DFT results

compound; system; theory; remark; shortest adsorbate-surface N(ads)···H(surf) contact (non-bonded) [Å]
Sn(NMe2)4 adsorbed on Ge(100)-(2×1), with one H on each dimer atom; molecular adsorbate, areal density 0.78 nm⁻²; r2SCAN+rVV10; at best metastable, as a reacted form is lower in r2SCAN+rVV10; 2.39